Computed values

Formula & Space group & System & Method & Mean density of states in a window of roughly ±0.4 eV centred on E_F [states/eV per atom] \\
\hline
Ge2 Si4 Sn1 & P1 & gallium dopant on a germanium site (Ga_{Ge}) (site 3 of 4), 1 in 8 & optB88-vdW & 0.091 \\
Al3 Ru2 & I4/mmm & tantalum dopant on a ruthenium site (Ta_{Ru}), 1 in 10 & PBEsol & 0.296 \\